Task: estimate the rev-vdW-DF2//r²SCAN+rVV10 result for initially pristine wurtzite-phase ZnO (10-10) after 1 O → 2 Br exchange at 6.0 O per nm² (1.34 nm² cell).
Answer: vacuum potential energy step change from the unmodified surface, relative to the deep-slab potential 1.09 eV

Q: What does RPBE//r²SCAN+rVV10 give for restructured clean m-HfO2(001) after substituting 2 F for each of 0.9 O atoms per nm² (1.05 nm² cell) (remark: a rebuilt layer, which a real surface needn't reach)?
A: The vacuum potential energy step change from the unmodified surface, relative to the deep-slab potential is -0.07 eV.

Task: estimate the HSE06//r²SCAN+rVV10 result for initially clean rutile SnO2(110) with 2.3 adsorbed HCl molecules per nm² (1.29 nm² cell) (remark: sensitive to the slab's thickness).
Answer: vacuum potential energy step change from the unmodified surface, relative to the deep-slab potential 0.00 eV

Task: estimate the rev-vdW-DF2//r²SCAN+rVV10 result for rearranged, initially bare β-Si3N4(0001) with 4.0 N/nm² each replaced by 3 F (1.50 nm² cell) (remark: a rebuilt layer, which a real surface needn't reach).
Answer: vacuum potential energy step change from the unmodified surface, relative to the deep-slab potential 1.05 eV

Q: What does rev-vdW-DF2//r²SCAN+rVV10 give for fluorinated bixbyite In2O3(111), with 3.4 bridging F per nm², after replacing 1.7 O per nm² by 2 F each (1.78 nm² cell)?
A: The vacuum potential energy step change from the unmodified surface, relative to the deep-slab potential is 0.21 eV.

Task: estimate the RPBE//r²SCAN+rVV10 result for initially bare anatase TiO2(101), after replacing 5.2 O per nm² by S (1.16 nm² cell).
Answer: vacuum potential energy step change from the unmodified surface, relative to the deep-slab potential 0.77 eV

Task: estimate the rev-vdW-DF2//r²SCAN+rVV10 result for HCl-treated amorphous Al2O3 (bare before treatment, 9.9 HCl/nm² adsorbed) (1.11 nm² cell) (remark: a rebuilt layer, which a real surface needn't reach; one patch of a glass that a learned potential made).
Answer: vacuum potential energy step change from the unmodified surface, relative to the deep-slab potential 1.40 eV

Task: estimate the RPBE//r²SCAN+rVV10 result for α-quartz SiO2(0001) with 9.7 geminal silanols per nm², after adsorbing 5.6 HF per nm² (1.44 nm² cell).
Answer: vacuum potential energy step change from the unmodified surface, relative to the deep-slab potential -0.09 eV

Task: estimate the rev-vdW-DF2//r²SCAN+rVV10 result for Si(111) with top-site H termination (one H per top Si atom) and 5.2 F per nm² substituted for H (1.15 nm² cell) (remark: r2SCAN+rVV10 missed its lab check on level shifts).
Answer: vacuum potential energy step change from the unmodified surface, relative to the deep-slab potential 1.21 eV

Q: What does r²SCAN+rVV10 give for initially bare amorphous InGaZnO4, after adsorbing 7.7 HCl per nm² (1.16 nm² cell) (remark: a rebuilt layer, which a real surface needn't reach; one patch of a glass that a learned potential made)?
A: The vacuum potential energy step change from the unmodified surface, relative to the deep-slab potential is 0.03 eV.

Q: What does HSE06//r²SCAN+rVV10 give for hydroxylated β-Ga2O3(010), with 5.8 terminal OH and 5.8 bridging OH per nm², after adsorbing 4.4 HF per nm² (1.37 nm² cell)?
A: The vacuum potential energy step change from the unmodified surface, relative to the deep-slab potential is 0.12 eV.

Q: What does RPBE//r²SCAN+rVV10 give for AlN(10-10), with one NH2 on each top Al and one H on each top N, after replacing 6.5 NH2 per nm² by F (0.93 nm² cell)?
A: The vacuum potential energy step change from the unmodified surface, relative to the deep-slab potential is 2.42 eV.